DFT results

Calculations on NbSeSBr2 (Cm) with SCAN (remark: doubtful: it includes the strain energy of another functional's geometry) yield an enthalpy of mixing ΔH_mix from the C2/m end members NbSe2Br2 and NbS2Br2 of 4.973 meV atom⁻¹.